Crystal, Space group, System, Method, Result
Al2CuRu, "Cmme, orthorhombic", under uniaxial strain of -1.2% in the [100] direction, DFT (PBEsol), D(E) averaged from about 0.2 eV below to about 0.2 eV above E_F 0.458 states/eV per atom; strain-induced change in total energy 1.865 meV atom⁻¹; uniaxial normal stress (compression negative) -4.018 GPa
Ca3Ga, Fm-3m, at 2 GPa, DFT (r2SCAN), D(E) averaged from about 0.2 eV below to about 0.2 eV above E_F 0.686 states/eV per atom; average Fermi velocity 3.704 10⁵ m/s
HfWN2, P-3m1, -, DFT (LDA), D(E) averaged from about 0.2 eV below to about 0.2 eV above E_F 0.225 states/eV per atom; average Fermi velocity 4.092 10⁵ m/s
AlAg, "R-3m, rhombohedral", -, DFT (PBEsol), D(E) averaged from about 0.2 eV below to about 0.2 eV above E_F 0.345 states/eV per atom